Computed values

Crystal & Symmetry & Theory & Result \\
\hline
tetragonal La$_4$Au$_2$N & I4/mmm & DFT (r2SCAN) & DOS at the Fermi level 0.79 per eV per atom \\
orthorhombic SrCaCuSb$_2$ & Cmc2$_1$ & r2SCAN+rVV10 & volume-normalised absorption cross-section of a small spherical particle in water over 400–700 nm 8.2 μm²/μm³; volume-normalised absorption cross-section of a small spherical particle in water over 700–1350 nm 12 μm²/μm³ \\
LaRh(BO3)2 & R-3 & r2SCAN shifted to the HSE06 gap & RI (long-wavelength limit) 1.97; ε$_∞$ 3.90; n(589 nm) 2.02; long-wavelength birefringence 0.117; Δn(589 nm) 0.135; Abbe's number 29 \\
orthorhombic CuScSnSe$_3$ & Pnma & DFT (r2SCAN) & CBM effective mass 1.00 m_e \\